Computed values

With transition-state theory on optB88-vdW//r2SCAN+rVV10, we obtain for the reaction [C6H6N]* + Ru(tmm)(CO)3 → [C6H6N]Ru(tmm)(CO)2* + CO (Ru(tmm)(CO)3 = tricarbonyl(trimethylenemethane)ruthenium) at a full inhibitor layer of aniline (bound by aniline → C6H6N* + H*; 1.7 per nm²), less one molecule per cell, on clean a-HfO<sub>2</sub> surface (1.19 nm² supercell, gas pressure 10 Pa) (remark: not checked against measurements; an unconfirmed saddle; one patch of a glass that a learned potential made; the reference layer relaxed to a lower form; with estimated vibrations) a common logarithm of the net per-site reaction rate in s⁻¹ at 150 °C, competition from other reactions ignored of -6.6, a common logarithm of the net per-site reaction rate in s⁻¹ at 250 °C, competition from other reactions ignored of -5.4 and a common logarithm of the net per-site reaction rate in s⁻¹ at 350 °C, competition from other reactions ignored of -4.6.